Calculated properties

Formula; Space group; Theory; Elastic modulus C33 [GPa]; Elastic modulus C44 [GPa]; Isotropic Poisson ratio (VRH); Isotropic aggregate V_P [km/s]; Transverse elastic wave velocity in the polycrystal [km/s]; Debye temperature from elastic constants [K]
YGeTaO₆; P3̄1c; GGA-PBEsol; 193.3; 79.51; 0.303; 6.307; 3.353; 485.9